Crystal  Case  Theory  Remark  BDE(0 K) [eV]
gas-phase dissociation SH(NEt2) → S(NEt2) + H  -  ωB97M-V//ωB97X-D3(BJ)  not checked against measurements  2.90
gas-phase dissociation Ti(NHMe)(OMe)3 → Ti(OMe)3 + NHMe  -  ωB97M-V//ωB97X-D3(BJ)  not checked against measurements  3.03
gas-phase dissociation Ga(EtCp)Me → GaMe + EtCp  -  PBE0-D3(BJ)//ωB97X-D3(BJ)  not checked against measurements  1.24
gas-phase dissociation SnCl2(OiPr) → SnCl(OiPr) + Cl  -  r2SCAN-D4//ωB97X-D3(BJ)  not checked against measurements  2.02
reaction WHCl₅(g) → WCl₅(g) + H(g)  -  r2SCAN-D4//ωB97X-D3(BJ)  not checked against measurements  1.44
reaction Si₂HCl₅(g) → SiHCl₂SiCl₂(g) + Cl(g)  parent molecule: pentachlorodisilane  ωB97M-V//ωB97X-D3(BJ)  not checked against measurements  4.64
reaction SiBr₃I(g) → SiBr₃(g) + I(g)  -  B2GP-PLYP-D3(BJ)//ωB97X-D3(BJ)  not checked against measurements  2.95
the gas-phase dissociation BH2(NHMe) → BH2 + NHMe  -  B2GP-PLYP-D3(BJ)//ωB97X-D3(BJ)  not checked against measurements  5.79